trigonal CEr2N2O2 (space group P-3m1, #164)
functional: DFT-r2SCAN
C–N nearest-neighbor distance: 1.23 Å
Er–O nearest-neighbor distance: 2.19 Å

tetragonal CuNi2Ti2 (space group P4/mbm, #127)
functional: DFT-r2SCAN
Ti–Ni nearest-neighbor distance: 2.40 Å
Ni–Cu nearest-neighbor distance: 2.62 Å

NaBiCoCl6 (space group P-31c)
functional: r2SCAN+U+rVV10
Co–Cl nearest-neighbor distance: 2.46 Å
Bi–Cl nearest-neighbor distance: 2.71 Å
Na–Cl nearest-neighbor distance: 2.80 Å

monoclinic B4FeMn3 (space group Pm, #6)
functional: DFT-r2SCAN
B–B nearest-neighbor distance: 1.79 Å
Mn–B nearest-neighbor distance: 2.15 Å
Fe–B nearest-neighbor distance: 2.16 Å

orthorhombic NiPd(NH3)4(C2O4)2·4H2O (space group I222, #23)
functional: r2SCAN+U+rVV10
H–O nearest-neighbor distance: 0.98 Å
N–H nearest-neighbor distance: 1.02 Å
C–O nearest-neighbor distance: 1.24 Å
Ni–O nearest-neighbor distance: 2.01 Å
N–Pd nearest-neighbor distance: 2.05 Å

monoclinic Cl2EuH6N2 (space group C2/m, #12)
functional: r2SCAN+rVV10
N–H nearest-neighbor distance: 1.02 Å
H–Cl nearest-neighbor distance: 2.44 Å
Eu–N nearest-neighbor distance: 2.63 Å

cubic Ga3RhTi (space group Pm-3m, #221)
functional: DFT-r2SCAN
Rh–Ga nearest-neighbor distance: 2.56 Å
Ga–Ga nearest-neighbor distance: 2.73 Å
Ti–Ga nearest-neighbor distance: 2.75 Å

monoclinic MgO8Ti3Zn2 (space group C2/m, #12)
functional: r2SCAN+U
Zn–O nearest-neighbor distance: 1.97 Å
Ti–O nearest-neighbor distance: 1.98 Å
Mg–O nearest-neighbor distance: 2.07 Å

monoclinic Fe3H6NaO14S2 (space group C2, #5)
functional: r2SCAN+U
H–O nearest-neighbor distance: 0.97 Å
S–O nearest-neighbor distance: 1.47 Å
Fe–O nearest-neighbor distance: 1.99 Å
Na–O nearest-neighbor distance: 2.63 Å

V2Ni8B (space group Immm)
functional: DFT-r2SCAN
Ni–B nearest-neighbor distance: 1.93 Å
V–Ni nearest-neighbor distance: 2.46 Å

trigonal BaCaMgO8Si2Sr (space group P3m1, #156)
functional: DFT-r2SCAN
Si–O nearest-neighbor distance: 1.59 Å
Mg–O nearest-neighbor distance: 2.06 Å
Ca–O nearest-neighbor distance: 2.26 Å
Sr–O nearest-neighbor distance: 2.35 Å
Ba–O nearest-neighbor distance: 2.77 Å

orthorhombic Ag2Ca3Cu (space group Pnma, #62)
functional: DFT-r2SCAN
Cu–Ag nearest-neighbor distance: 2.62 Å
Ca–Cu nearest-neighbor distance: 3.02 Å

tetragonal BaGa3Sn (space group I4mm, #107)
functional: DFT-r2SCAN
Ga–Ga nearest-neighbor distance: 2.66 Å
Ga–Sn nearest-neighbor distance: 2.76 Å
Ba–Ga nearest-neighbor distance: 3.53 Å

monoclinic Cs2PuTe4Zn2 (space group C2/m, #12)
functional: r2SCAN+rVV10
Zn–Te nearest-neighbor distance: 2.64 Å
Pu–Te nearest-neighbor distance: 3.20 Å
Cs–Te nearest-neighbor distance: 3.81 Å

tetragonal BaPd2Se4Sn (space group I-42m, #121)
functional: r2SCAN+rVV10
Pd–Se nearest-neighbor distance: 2.55 Å
Sn–Se nearest-neighbor distance: 2.60 Å
Ba–Se nearest-neighbor distance: 3.30 Å

triclinic Au5Pd5V2 (space group P-1, #2)
functional: DFT-r2SCAN
V–Pd nearest-neighbor distance: 2.69 Å
Au–Au nearest-neighbor distance: 2.78 Å
Pd–Au nearest-neighbor distance: 2.79 Å